Calculated properties

At the ωB97M-V/SMD//B3LYP-D4 level, the first transition state in the aqueous cleavage of the Si-F bond of Si(OH)3-F by OH⁻ (2 further explicit waters, etchant at 1 mol/L, associative path; at this point: Si-O forms and H transfer) shows a Si–F(leaving group) Wiberg bond index of 0.56, an IAO charge on the central Si atom of 1.95 e, an IAO atomic charge on the departing F atom of -0.63 e and a Wiberg bond index of the forming Si–O bond of 0.17.